Simulation summary

formula & symmetry & case & functional & remark & result \\
\hline
near-interface C_Si defect in Al$_{2}$O$_{3}$/4H-SiC(0001) & - & 1.0 Å into the 4H-SiC from interface 1, the Si face, (0001), of 4H-SiC against Al2O3, at a site bonded to 3 C + 1 O & TASK & one site in one model; one charge is only metastable; includes a wider rearrangement of the stack; the same calculation in HSE06 missed its lab check & trap energy E$_{T}$ − E$_{V}$ for the +2/+1 transition, with E$_{V}$ of 4H-SiC -0.98 eV; trap energy E$_{T}$ − E$_{V}$ for the +2/0 transition, with E$_{V}$ of 4H-SiC -0.68 eV; trap energy E$_{T}$ − E$_{V}$ for the +1/0 transition, with E$_{V}$ of 4H-SiC -0.38 eV; trap energy E$_{T}$ − E$_{V}$ for the 0/-1 transition, with E$_{V}$ of 4H-SiC 3.23 eV \\
VC & Fm-3m & (110) surface, 16.1 Å slab, with a stepped cut in a cell of 4.14 × 5.86 Å, for the C atom 1.38 Å below the outermost atom & r2SCAN & r2SCAN probably overstates the clean faces' magnetism; the slab has begun to turn into another phase & Bader effective charge Q -1.48 e; minimum C-V distance 1.868 Å \\
Mo_i in amorphous Hf$_{2}$Si$_{2}$O$_{5}$N$_{2}$ & - & charge +4, Fermi level at mid-gap, mean over cells' lowest sites & HSE06 on r2SCAN geometries & not checked against measurements; a learned potential made the glass & solution energy with a gas-phase Mo atom as reference -2.38 eV \\
transition state of the gas-phase oxidative addition Rh(EtCp) + CH3CH2I → Rh(C2H5)(EtCp)I & - & triplet path & ωB97X-D3(BJ) & - & interatomic distance R(C-I) of the cleaving bond 2.27 Å; Mayer bond order of the breaking C–I bond 0.82; d(Rh–C) of the forming bond 2.41 Å; Rh–C Mayer bond order (forming bond) 0.26; d(Rh–I) of the forming bond 2.62 Å; Rh–I Mayer bond order (forming bond) 0.53 \\
Mn substituting for Al at the coincidence interface of NiAl(110) with N-terminated wurtzite AlN(000-1) & - & one solute atom per 0.93 nm², matched at 8:11 surface cells, rotated by 12.4°, AlN strained by 3.7% and -2.7% & r2SCAN & not checked against measurements; an idealized interface, with no sites tried inside the AlN; the conductor would break within itself first & free-surface segregation energy (substitutional, bulk NiAl reference, solute on the NiAl fracture face, negative = binding) -0.28 eV \\
a-SiO$_{2}$ between two Mo(110) contacts (1.8 extra O/nm²) & - & O atom (bonded to 1 Si at 1.61 Å and 1 Ti at 1.89 Å with an angle of 99°; bonded to the added Ti; 3.3 Å into the amorphous SiO2 from the electrode's outer plane) at Ti on Si's site (2.5 Å into the amorphous SiO2 from the electrode's outer plane) in a stack & r2SCAN ΔSCF & atoms' shifts narrowly missed their lab check; one small model of the interface; the stack has a lower, rebuilt form; includes a wider rearrangement of the stack; a final state screened by an electron from the metal, up to 1 eV under the poorly screened one; the shift's zero is unsure by a few tenths of an eV & O 1s core-level shift relative to the mean binding energy 3 to 5.5 Å from the metal in defect-free amorphous SiO$_{2}$ -1.91 eV \\
Pca2₁ HfO$_{2}$ with 6.25% Mg on cation sites, compensated by vacancies on 3.12% of O sites & - & (111) film at +2% biaxial strain, one quasi-random Hf30Mg2O62 cell, uniform polarization reversal with oxygen crossing the cation planes, through Pbcm & LDA & not checked against measurements & polarisation switching barrier 181.7 meV per formula unit; energy of the switched state referenced to the as-built state, dopants staying on the same sites 25.2 meV per formula unit; half the switched polarization along c 71.8 μC cm⁻² \\
the reaction WO2Cl2* → WO2Cl* + Cl* on Si-terminated tetragonal WSi2(112) precovered with 8.0 Cl per nm² & - & 1.24 nm² cell & rev-vdW-DF2 & this method missed its lab check on clean surfaces' barriers; the surface itself rearranges; the layer rearranges into a higher form than its reference, and a lower one may exist; an adsorbed state may be short-lived; the layer has a lower arrangement that the search missed; the saddle has no imaginary mode on a rigid slab; may include a further rebuilding of the surface & E$_{TS}$ − E$_{IS}$, with the adsorbed reactant as initial state 0.14 eV \\
the aqueous conversion of [Ti(C2H3O2)(H2O)5]²⁺ (pentagonal bipyramidal, doublet, ligand bound by 2 carboxyl O) to [Ti(C2H3O2)(H2O)6]²⁺ (square antiprismatic, doublet, ligand bound by 2 carboxyl O) & - & balanced by liquid water; ligand, in any protonation state: acetate & r2SCAN-D4/SMD//B3LYP-D4 with no outer waters & not checked against measurements & standard Gibbs free energy change at 25 °C 21.9 kJ/mol \\
Si(100)-(2×1):H,OH with one of each on every dimer and all OH along the same edge of the row & - & N atom (in a molecule with no bond to the surface; bonded to 2 N; accepting an H bond from O) of intact adsorbed benzotriazole, coverage 0.85 per nm² & PBEsol ΔSCF on r2SCAN+rVV10 geometries & its lab check passed, but had no case like this; the surface is metastable, as it has a lower form; less sure, as electrons probably drifted into a level that the hole pulls down & N 1s BE (vs. E$_{vac}$ of the adsorbate-free surface, one-point calibration to experiment) 405.87 eV \\
sulfur vacancy with an added hydrogen atom near the interface of amorphous HfO$_{2}$ deposited on monolayer WS$_{2}$ & - & 1.5 Å into the monolayer WS2 from interface 1 & r2SCAN+rVV10 & one site in one model; the passivant doesn't stay bonded at the defect; its depth differs with its charge; not checked against measurements & E$_{pass}$ with H$_{2}$ molecules, E$_{F}$ at midgap of monolayer WS$_{2}$, negative means exothermic -0.96 eV \\
Zn(OH)(H$_{2}$O)$_{2}$-OIn(OH)$_{2}$(H$_{2}$O) cluster (model of an In-, Ga-, Zn- or Sn-based oxide such as IGZO or ITO) undergoing Zn-O bond cleavage by oxalic acid in aqueous solution & - & 3 further explicit waters, etchant at 1 mol/L, a path on which the metal first binds the new group & r2SCAN-D4/SMD//B3LYP-D4 & this method missed its lab check; includes the metal's uptake of water; the metal may hold too few waters; forms with a further bridge, which can be much lower, were left out & relative Gibbs energy of the post-reaction complex (25 °C, separated reactants as zero) -98.8 kJ/mol \\
the gas-phase dissociation Zr(SiH3)(NMe2)3 → Zr(SiH3)(NMe2)2 + NMe2 & - & - & r2SCAN-D4//ωB97X-D3(BJ) & not checked against measurements & BDE at 0 K 3.78 eV \\
layered hexagonal (held flat) GaN with Ca on 12.5% of the cation sites and Sn on 12.5% of the cation sites & - & stress-free, one quasi-random Ga36Ca6Sn6N48 cell & r2SCAN+rVV10 & - & effective coordination number (ECN) of Ga 3.6; average bond length l$_{av}$ of Ga 1.969 Å; effective coordination number (ECN) of Sn 4.6; average bond length l$_{av}$ of Sn 2.109 Å; effective coordination number (ECN) of Ca 4.7; average bond length l$_{av}$ of Ca 2.282 Å \\
cubic GaAs & No. 216 & cleavage fracture on (111) planes, with a stepped cut in a cell of 8.02 × 8.02 Å at 60° & PBEsol on rescaled r2SCAN geometries & not checked against measurements; may depend on the slab's thickness & relaxed W$_{sep}$ (two-surface total, lowest-energy r2SCAN geometry found) 1.655 J m⁻² \\
AlN (P63mc) with Tl on 2.78% of the Al sites (1.3×10²¹ cm⁻³) & - & periodic array of neutral dopants, at the undoped r2SCAN lattice, no spin-orbit coupling & TASK on r2SCAN geometries & not checked against measurements & calculated average position of the impurity-derived gap band with respect to the valence band top 4.80 eV; calculated bottom of the impurity band in the band gap, measured from the valence band maximum 4.55 eV; calculated energy above the VBM of the top of the impurity band in the bandgap 4.91 eV; occupancy of the in-gap impurity band 0.0 %; Tl character of the in-gap impurity band 41 %; contribution of the atoms neighboring Tl to the in-gap impurity band 46 % \\